First-principles data

1. orthorhombic TaNb₅As₂P₄ (Imm2, No. 44), -1% uniaxial deformation along [001]: SevenNet-0 (machine-learned potential) energy relative to the unstrained cell 0.717 meV/atom, uniaxial stress, positive in tension -1.382 GPa
2. EuGeN2 (P3m1), +2% biaxial strain in the (0001) plane, other dimensions held: PET-OMat-S (machine-learned potential) energy relative to the unstrained cell 6.494 meV/atom, mean in-plane stress, positive in tension 2.977 GPa
3. monoclinic Ir₄Pd₄GeSi₇ (Pm, No. 6), sheared by +4.5% between the [010] and [001] axes: PET-OMat-S (machine-learned potential) energy relative to the unstrained cell 6.780 meV/atom, shear stress 3.191 GPa
4. monoclinic Ti₂TaNbW₄ (P2/m, No. 10), +1.5% strain along [100], no Poisson relaxation: PET-OMat-S (machine-learned potential) energy relative to the unstrained cell 3.238 meV/atom, uniaxial stress, positive in tension 4.092 GPa
5. orthorhombic WMoO₆ (Pmm2, No. 25), (010) in-plane biaxial strain of -2%: PBEsol (remark: doubtful) energy relative to the unstrained cell 15.22 meV/atom
6. tetragonal MgZnO₂ (P4/mmm, No. 123), +1.5% uniaxial deformation along [110]: PBEsol energy relative to the unstrained cell 1.184 meV/atom, uniaxial stress, positive in tension 2.743 GPa
7. tetragonal Pt₂CuAl (P4/mmm, No. 123), +3.6% strain along [001], no Poisson relaxation: EAM (force field) (remark: doubtful: it relaxed to a cell whose proportions differ from the given one's by over 8%) energy relative to the unstrained cell 14.05 meV/atom, uniaxial stress, positive in tension 8.666 GPa
8. trigonal InGa₃N₄ (P3m1, No. 156), -3% uniaxial deformation along [0001]: PET-OMat-S (machine-learned potential) energy relative to the unstrained cell 10.19 meV/atom, uniaxial stress, positive in tension -8.394 GPa
9. Ti4VCN4 (Immm), -1.5% biaxial strain in the (001) plane, other dimensions held: GFN1-xTB (tight binding) energy relative to the unstrained cell 6.621 meV/atom, mean in-plane stress, positive in tension -9.547 GPa
10. SnSi3C4 (P3m1), +1% biaxial strain in the (0001) plane: PET-OMat-S (machine-learned potential) energy relative to the unstrained cell 3.140 meV/atom, mean in-plane stress, positive in tension 4.119 GPa
11. monoclinic HfWO₅ (Pc, No. 7), sheared by +1.5% between the [010] and [100] axes: PBE energy relative to the unstrained cell 0.462 meV/atom, shear stress 0.694 GPa
12. trigonal zinc silicon nitride (ZnSiN₂) (P3m1, No. 156), +1.6% strain along [11̄00], no Poisson relaxation: PET-OMAD-S (machine-learned potential) energy relative to the unstrained cell 2.562 meV/atom, uniaxial stress, positive in tension 4.970 GPa
13. trigonal HfSnS₂Se₂ (P3m1, No. 156), (0001) in-plane biaxial strain of -3.6%: SevenNet-l3i5+D3(BJ) (machine-learned potential) energy relative to the unstrained cell 28.46 meV/atom, mean in-plane stress, positive in tension -5.656 GPa
14. orthorhombic GaInPSb (Pmm2, No. 25), (001) in-plane biaxial strain of +2%: PET-OMAD-S (machine-learned potential) energy relative to the unstrained cell 4.714 meV/atom, mean in-plane stress, positive in tension 1.378 GPa
15. monoclinic Ge₄Se₃Te (Pm, No. 6), (001) in-plane biaxial strain of -1.2%: rev-vdW-DF2 energy relative to the unstrained cell 2.218 meV/atom, mean in-plane stress, positive in tension -1.148 GPa
16. anatase (titania), (001) in-plane biaxial strain of -2%: GFN1-xTB (tight binding) energy relative to the unstrained cell 5.577 meV/atom, mean in-plane stress, positive in tension -4.365 GPa
17. rhombohedral RbLaF₄ (R3̄m, No. 166), +1.6% biaxial strain parallel to (0001), zero out-of-plane strain: optB88-vdW energy relative to the unstrained cell 3.884 meV/atom, mean in-plane stress, positive in tension 1.976 GPa
18. SnGe (P3m1), -1% biaxial strain in the (0001) plane: r2SCAN energy relative to the unstrained cell 2.646 meV/atom, mean in-plane stress, positive in tension -1.325 GPa
19. monoclinic GeSiO₄ (P2₁/c, No. 14), +1.5% strain along [001], no Poisson relaxation: rigid-ion Morse (force field) energy relative to the unstrained cell 2.829 meV/atom, uniaxial stress, positive in tension 6.735 GPa
20. boron antimonide (BSb), sheet, +2% equibiaxial in-plane strain: PBEsol energy relative to the unstrained cell 18.51 meV/atom, mean in-plane stress, positive in tension 2.370 N/m
21. Bi2SSeTe (R3m), -0.5% biaxial strain in the (0001) plane: SevenNet-l3i5+D3(BJ) (machine-learned potential) energy relative to the unstrained cell 0.278 meV/atom, mean in-plane stress, positive in tension -0.308 GPa
22. rhombohedral KYS₂ (R3̄m, No. 166), -1.5% uniaxial deformation along [11̄00]: MACE-MPA-0 (machine-learned potential) energy relative to the unstrained cell 1.372 meV/atom, uniaxial stress, positive in tension -1.107 GPa
23. alpha-BaSnP₂O₈, +1.6% uniaxial deformation along [001]: r2SCAN+D3(BJ)-ATM energy relative to the unstrained cell 1.249 meV/atom, uniaxial stress, positive in tension 1.780 GPa
24. ilmenite-type zinc metatitanate (R3̄, No. 148), (112̄0) in-plane biaxial strain of -1.2%: MACE-MPA-0 (machine-learned potential) energy relative to the unstrained cell 2.640 meV/atom, mean in-plane stress, positive in tension -3.339 GPa